{"compound": "oxygen vacancy (V_O) in amorphous indium gallium zinc oxide with In:Ga:Zn = 1:3:6", "system": "structure 5, 154 atoms per cell, E_F = E_C, μ = ½E(O2)", "method": "HISS", "remark": "a learned potential made the glass; not checked against measurements", "min. E_f over sites (charge state +2) [eV]": 3.54, "min. E_f over sites (charge state 0) [eV]": 2.62}
{"compound": "interstitial H in amorphous In-Ga-Zn oxide (In:Ga:Zn = 4:1:1)", "system": "174-atom sample no. 4, Fermi level at the conduction band minimum, against ½H2", "method": "HISS", "remark": "a learned potential made the glass; not checked against measurements", "min. E_f over sites (charge state +1) [eV]": -1.32, "minimum formation energy across sites in the -1 charge state, excluding non-hydride configurations at -1 [eV]": 0.21}
{"compound": "an O vacancy in amorphous In-Ga oxide (In:Ga = 2:1)", "system": "mean over samples, Fermi level at the conduction band minimum, against ½O2", "method": "r2SCAN meta-GGA", "remark": "a learned potential made the glass; not checked against measurements", "min. E_f over sites (charge state +2) [eV]": 1.32, "min. E_f over sites (charge state 0) [eV]": 2.62}
{"compound": "interstitial H in amorphous In-Zn oxide (In:Zn = 5:1)", "system": "174-atom sample no. 2, Fermi level at the conduction band minimum, against ½H2", "method": "HISS", "remark": "a learned potential made the glass; not checked against measurements", "min. E_f over sites (charge state +1) [eV]": -1.36, "minimum formation energy across sites in the -1 charge state, excluding non-hydride configurations at -1 [eV]": 0.79, "formation energy at the energetically preferred site for a hydroxyl beside a pair of trapped electrons, net charge -1 [eV]": 0.24}
{"compound": "amorphous indium zinc oxide (In:Zn = 2:1 in atomic ratio) with interstitial hydrogen", "system": "structure 7, 168 atoms per cell, E_F = E_C, μ = ½E(H2)", "method": "HSE06 (relaxed in HSE06)", "remark": "a learned potential made the glass; not checked against measurements", "min. E_f over sites (charge state +1) [eV]": -1.39, "minimum formation energy across sites in the -1 charge state, excluding non-hydride configurations at -1 [eV]": 0.66}
{"compound": "oxygen vacancy (V_O) in amorphous indium gallium zinc oxide with In:Ga:Zn = 1:3:2", "system": "structure 1, 168 atoms per cell, E_F = E_C, μ = ½E(O2)", "method": "r2SCAN meta-GGA", "remark": "a learned potential made the glass; not checked against measurements", "min. E_f over sites (charge state 0) [eV]": 3.04}
{"compound": "hydrogen interstitial in low-density a-InGaZnO4 with a density of 5.24 g cm⁻³", "system": "structure 6, 168 atoms per cell, E_F = E_C, μ = ½E(H2)", "method": "HISS", "remark": "a learned potential made the glass; not checked against measurements", "minimum formation energy across sites in the -1 charge state, excluding non-hydride configurations at -1 [eV]": -0.20}
{"compound": "H interstitial in amorphous In-Ga-Zn-O (In:Ga:Zn = 3:1:1)", "system": "averaged across samples, E_F at the CBM, relative to half the H2 energy", "method": "HSE06 (relaxed in HSE06)", "remark": "a learned potential made the glass; not checked against measurements", "min. E_f over sites (charge state +1) [eV]": -1.30, "minimum formation energy across sites in the -1 charge state, excluding non-hydride configurations at -1 [eV]": 0.93}